Calculated properties

an independent-particle absorption spectrum (r²SCAN, shifted to HSE06's gap) predicts that monoclinic K<sub>2</sub>SnGe<sub>2</sub>O<sub>7</sub> in C2/c (gap: HSE06, wavelength: 589, thickness: 500) has a calculated blueshift of the optical absorption onset from the electronic band gap of 0.22 eV, a refractive index at 589 nm of 1.76 and a Δn(589 nm) of 0.030.